First-principles data

At the r²SCAN+rVV10 level, a NiSi2 (111) contact to MoSSe monolayer (Se side down) shows an unrelaxed work of separation W_sep of 0.381 J m-2, an out-of-plane spacing between the 2D layer and the electrode of 3.148 Å, a contact work function of 4.560 eV and a vacuum level shift on adding the 2D layer of 0.655 eV.

According to r²SCAN+rVV10, a Pd (110) contact to BiOI monolayer has an unrelaxed work of separation W_sep of 1.072 J m-2, an out-of-plane spacing between the 2D layer and the electrode of 1.825 Å, a contact work function of 4.871 eV and a vacuum level shift on adding the 2D layer of -0.307 eV.